compound, system, functional, remark, result
amorphous Ga2O3, "O atom (bonded to 3 Ga; 3.09 Å from the defect) at an O vacancy (charge 0; the missing O was bonded to 3 Ga; nearest metals Ga at 1.4 Å, Ga at 1.5 Å, Ga at 2.8 Å, Ga at 3.2 Å and Ga at 3.3 Å)", r2SCAN meta-GGA, such values missed their lab check; a learned potential made the glass, quadrupole coupling C_Q of ¹⁷O 5.65 MHz; field-gradient asymmetry η 0.51
amorphous oxide of Ga and Zn in the atomic ratio 2:1, "O atom (bonded to 3 Ga at 1.84 to 2.02 Å), no defects, quench #7", HSE06 on r2SCAN geometries, such values missed their lab check; a learned potential made the glass, quadrupole coupling C_Q of ¹⁷O 5.88 MHz
amorphous In-Ga-Zn oxide (In:Ga:Zn = 1:1:2), "O atom (bonded to 2 In, 1 Ga and 1 Zn; 2.94 Å from the defect) at an O vacancy holding two H (charge 0; as two H on metals; the missing O was bonded to 1 In, 1 Ga and 2 Zn; nearest metals In at 2.1 Å, Zn at 2.1 Å, Zn at 2.1 Å, Ga at 2.5 Å and Zn at 3.4 Å)", HSE06 on r2SCAN geometries, such values missed their lab check; a learned potential made the glass, quadrupole coupling C_Q of ¹⁷O 3.81 MHz
amorphous Ga-Zn oxide (Ga:Zn = 5:1), "O atom (bonded to 2 Ga and 1 Zn; 3.24 Å from the defect) at interstitial H (charge -1; as H on metal; nearest metals Ga at 1.5 Å, Ga at 2.7 Å, Ga at 2.8 Å, Ga at 3.2 Å and Zn at 3.4 Å)", LAK on r2SCAN geometries, such values missed their lab check; a learned potential made the glass; usually not the lowest form at this charge, quadrupole coupling C_Q of ¹⁷O 4.68 MHz
amorphous In-Zn oxide (In:Zn = 1:5), "O atom (bonded to 2 In and 2 Zn at 1.96 to 2.23 Å), defect-free, quenched sample 5", HSE06 on r2SCAN geometries, such values missed their lab check; a learned potential made the glass, quadrupole coupling C_Q of ¹⁷O 4.45 MHz
amorphous Ga-Zn oxide (Ga:Zn = 1:1), "O atom (of a hydroxyl; neighbours Ga at 1.95 Å (which has 5 O), Zn at 2.07 Å (5 O); H at 0.976 Å; 0.98 Å from the defect) at an O vacancy holding two H (charge +2; as one H on metal and a hydroxyl; the missing O was bonded to 2 Ga and 1 Zn; nearest metals Ga at 1.5 Å, Zn at 2.4 Å, Ga at 2.5 Å, Zn at 3.1 Å and Zn at 3.3 Å)", HSE06 on r2SCAN geometries, "such values missed their lab check; a learned potential made the glass; the sign means little, as η is near 1", quadrupole coupling C_Q of ¹⁷O 6.15 MHz; field-gradient asymmetry η 0.96
amorphous oxide with a metal composition of In:Ga:Zn = 2:1:1, "O atom (bonded to 3 In and 1 Ga at 1.88 to 2.23 Å), no defects, quench #8", HSE06 on r2SCAN geometries, such values missed their lab check; a learned potential made the glass, quadrupole coupling C_Q of ¹⁷O 1.55 MHz
amorphous oxide of In and Ga in the atomic ratio 1:2, "O atom (bonded to 1 In and 2 Ga at 1.81 to 2.20 Å) (the lower in coupling of 2 such), no defects, quench #6", HSE06 on r2SCAN geometries, such values missed their lab check; a learned potential made the glass, quadrupole coupling C_Q of ¹⁷O 5.25 MHz